Simulation summary

We ran r2SCAN on HSE06 geometries on interstitial Tc in diamond cubic Si [Fd-3m] (charge -1, spin 1, about Td symmetry, nucleus: Si with 4 Si at 2.35 to 2.36 Å, 4.49 Å from the atom with the most spin, mean of 12 alike) (remark: sensitive to the k-mesh; the isotropic part lacks core polarization) and found that its isotropic part of the ²⁹Si hyperfine tensor is -12.1 MHz and its ²⁹Si anisotropic HFCC A_aniso (A∥ = A_iso + 2A_aniso) is -0.36 MHz.